First-principles data

AgCoO2 (P63/mmc), interstitial Co
functional: r2SCAN with HSE06 band edges
unpaired-spin count for q = +1: 4
unpaired-spin count for q = 0: 5

orthorhombic tungsten hemicarbide, molybdenum dissolved at low concentration
functional: DFT (r2SCAN)
remark: it replaces W; with a chemical potential of 0.0 eV for the replaced atom
solution energy referenced to the solute's elemental chemical potential: -0.24 eV

sillenite-type Bi$_{12}$TiO$_{20}$, H$_\text{i}$
functional: r2SCAN with HSE06 band edges
(+/-) level relative to the valence band maximum: 2.85 eV
(+/-) level's depth below the conduction band minimum: 0.67 eV

gallium monoarsenide, C$_\text{As}$–Si$_\text{As}$
functional: hybrid DFT (HSE06)
binding energy E$_b$ (Fermi level at the valence band maximum, energy cost of separating the pair): -0.28 eV
binding energy E$_b$ (Fermi level in the middle of the gap, energy cost of separating the pair): -0.28 eV
binding energy E$_b$ (Fermi level at the conduction band minimum, energy cost of separating the pair): -0.28 eV
binding energy E$_b$ (neutral defects, energy cost of separating the pair): -0.28 eV

Sb$_{0.75}$Bi$_{0.25}$ (R$\bar{3}$m), disordered solid solution
functional: r2SCAN+rVV10
enthalpy of formation: 0.0 eV/atom

trirutile zinc tantalate, Ta$_\text{i}$
functional: hybrid DFT (HSE06)
(5+/+) level relative to the valence band maximum: 3.61 eV
(5+/+) level's depth below the conduction band minimum: 0.86 eV
(+/0) level relative to the valence band maximum: 3.85 eV
(+/0) level's depth below the conduction band minimum: 0.62 eV

cubic ordered AlSb$_{0.125}$As$_{0.875}$ (F$\bar{4}$3m), Tb$_\text{Al}$, 16e site at (0.62, 0.62, 0.62), most favorable growth conditions for the defect
functional: r2SCAN with HSE06 band edges
defect formation energy at mid-gap: 1.80 eV

CaAs2 (P21/m), (10-2) surface, ending in As over Ca, As and As
functional: DFT (r2SCAN)
isotropic part of the surface stress tensor (positive for tension): 1.1 N/m

ferroelectric orthorhombic hafnium dioxide, Sr$_\text{Hf}$–Ti$_\text{Hf}$
functional: PBE0
remark: the host may rearrange around Sr_Hf–Ti_Hf(+2); the host may rearrange around Sr_Hf(+2)
binding energy E$_b$ (Sr$_\text{Hf}^{2+}$ + Ti$_\text{Hf}^{0}$ → (Sr$_\text{Hf}$–Ti$_\text{Hf}$)$^{2+}$, energy cost of separating the pair): 0.62 eV

tetragonal FeRh$_4$CuIn$_2$ (P4/mmm), neutral V$_\text{Fe}$, iron chemical potential at its upper limit
functional: DFT (r2SCAN)
remark: ends as Rh on Fe's site beside a vacancy of Rh
formation energy: 1.9 eV

AgCuHgGeS4 (I-4), Sr on Ag's site
functional: r2SCAN with HSE06 band edges
(+/0) level relative to the valence band maximum: 1.03 eV
(+/0) level's depth below the conduction band minimum: 0.01 eV

Sc2(CN2)3 (R-3c), (01-12) surface, ending in N over C, from the bulk band edges
functional: DFT (r2SCAN)
CBM depth below vacuum: 3.3 eV

orthorhombic Ca$_3$Mn$_2$O$_7$ (Cmc2$_1$), neutral V$_\text{O}$, 8b site (0.11, 0.04, 0.18), under O-rich conditions
functional: r2SCAN+U
formation energy: 2.5 eV

Fe2AuAl3 (P4/mmm), (101) surface, ending in Al over AuAl
functional: DFT (r2SCAN)
vacuum work function: 4.0 eV

Cu2GaAlO4 (P-3m1), neutral Cu vacancy, Cu-rich
functional: DFT (r2SCAN)
formation energy before relaxation: 1.45 eV
change in net magnetisation: 1 μB

(010)-oriented monoclinic NdCoC$_2$ surface (Cc), C termination above NdCoC
functional: DFT (r2SCAN)
surface energy σ: 1.5 J/m^2

zinc monoxide, Na$_\text{Zn}$–V$_\text{O}$
functional: PBE0
remark: a level of Na_Zn may be missing
binding energy E$_b$ (Na$_\text{Zn}^{-}$ + V$_\text{O}^{2+}$ → (Na$_\text{Zn}$–V$_\text{O}$)$^{+}$, energy cost of separating the pair): 1.32 eV
binding energy E$_b$ (Na$_\text{Zn}^{-}$ + V$_\text{O}^{0}$ → (Na$_\text{Zn}$–V$_\text{O}$)$^{-}$, energy cost of separating the pair): 0.24 eV

(100)-oriented orthorhombic ZrTi$_2$N surface (Cmmm), ZrTi$_2$N termination above ZrTi$_2$N
functional: DFT (r2SCAN)
surface energy σ: 2.0 J/m^2

tetragonal ZnBeGe$_2$N$_4$ (I$\bar{4}$), V$_\text{Zn}$
functional: DD-RSH-CAM
(0/-) level relative to the valence band maximum: 1.68 eV
(0/-) level's depth below the conduction band minimum: 2.69 eV
(-/2-) level relative to the valence band maximum: 2.20 eV
(-/2-) level's depth below the conduction band minimum: 2.16 eV

(11$\bar{1}$)-oriented monoclinic Cu$_2$CdSiTeS$_3$ surface (Cm), half a layer of Cd termination above S, from the bulk band edges
functional: DFT (r2SCAN)
CBM depth below vacuum: 4.1 eV

tetragonal Rb$_2$Cu$_2$TiS$_4$ (P4$_2$/mcm), Mg$_\text{Cu}$
functional: hybrid DFT (HSE06)
remark: further charges may be stable
(+/0) level relative to the valence band maximum: 1.71 eV
(+/0) level's depth below the conduction band minimum: 0.92 eV
(0/-) level relative to the valence band maximum: 2.25 eV
(0/-) level's depth below the conduction band minimum: 0.39 eV

(100)-oriented tetragonal Sr$_2$CoGe$_2$O$_7$ surface (P$\bar{4}$2$_1$m), O termination above Sr, from the bulk band edges
functional: hybrid DFT (HSE06)
CBM depth below vacuum: 3.1 eV

Ba2MnB6O12 (R-3), (0001) surface, ending in Ba over B3O6, from the bulk band edges
functional: hybrid DFT (HSE06)
ionisation energy: 4.6 eV

orthorhombic KAuSe (Cmcm), N$_\text{Se}$
functional: r2SCAN+rVV10 with HSE06 band edges
(0/-) level relative to the valence band maximum: 1.64 eV
(0/-) level's depth below the conduction band minimum: 1.10 eV

Tm2(C2O4)3·6H2O (P-1), (-121) surface, ending in TmC2O6H5 over CO3H
functional: r2SCAN+rVV10
remark: 4f levels left out
isotropic part of the surface stress tensor (positive for tension): -0.1 N/m

(La$_{0.104}$Lu$_{0.896}$)$_2$O$_3$ (Ia$\bar{3}$), disordered solid solution
functional: DFT (r2SCAN)
atomic volume: 14 A^3/atom

Si2N2O (Cmc21), B on Si's site next to a vacancy of N
functional: DFT (r2SCAN)
remark: B_Si–v_N can rearrange into a lower defect; v_N can rearrange into a lower defect
binding energy E$_b$ (B$_\text{Si}^{-}$ + V$_\text{N}^{+}$ → (B$_\text{Si}$–V$_\text{N}$)$^{0}$, energy cost of separating the pair): 3.05 eV
binding energy E$_b$ (B$_\text{Si}^{-}$ + V$_\text{N}^{-}$ → (B$_\text{Si}$–V$_\text{N}$)$^{2-}$, energy cost of separating the pair): -0.87 eV

monoclinic ZnSiAsP (Cc), C$_\text{P}$
functional: r2SCAN with HSE06 band edges
(0/-) level relative to the valence band maximum: 0.03 eV
(0/-) level's depth below the conduction band minimum: 1.78 eV

monoclinic indium gallium zinc oxide (P2/m), Si$_\text{Ga}$–H$_\text{i}$, compositionally ordered alloy
functional: PBE0
binding energy E$_b$ (Si$_\text{Ga}^{+}$ + H$_\text{i}^{+}$ → (Si$_\text{Ga}$–H$_\text{i}$)$^{2+}$, energy cost of separating the pair): -0.14 eV

Ba3InRu2O9 (P63/mmc)
functional: DFT (r2SCAN)
ΔE$_{hull}$: 0.0 meV per atom
cohesive energy of the solid: 5.27 eV/atom
volumetric mass density: 6.85 g cm⁻³

(100)-oriented orthorhombic ScCo$_2$CP surface (Cmcm), ScCo$_2$CP termination above ScCo$_2$CP
functional: DFT (r2SCAN)
isotropic part of the surface stress tensor (positive for tension): 0.7 N/m

orthorhombic La$_2$SiO$_4$Se (Pbcm), Se$_\text{O}$, 8e site at (0.45, 0.23, 0.62), most favorable growth conditions for the defect
functional: r2SCAN with HSE06 band edges
remark: further charges may be stable
defect formation energy at mid-gap: 2.71 eV